DFT results

| compound | symmetry | functional | E_form [eV/atom] |
|---|---|---|---|
| Sr2Pt7AlAs3 | I-4m2, #119 | r²SCAN | -0.85 |
| Ba3Sn2Sb4 | C2/c, #15 | r2SCAN+rVV10 | -0.86 |
| Rb2Na2OsO6 | C2/m, #12 | r²SCAN | -1.51 |
| Sc3Ir2 | P-3m1 | r²SCAN | -0.93 |